Computed values

Compound	System	Method	Remark	Result
gaseous Ni(NMe2)⁺	triplet, cation of: (dimethylamido)nickel	B2GP-PLYP-D3(BJ)//ωB97X-D3(BJ)	the singlet is spin-contaminated, so the true gap is probably about twice this	ΔE(triplet → singlet) excluding zero-point energy 0.08 eV
the reaction SiHI3* → SiI3* + H* on Si-terminated tetragonal MoSi2(112)	-	harmonic transition-state theory on rev-vdW-DF2	this method missed its lab check on barriers; further bonds break past the saddle	log10 of the backward rate constant in site⁻¹ s⁻¹ at 300 °C and unit coverages 0.5; log10 of the reaction probability per gas-surface collision at 300 °C 0.0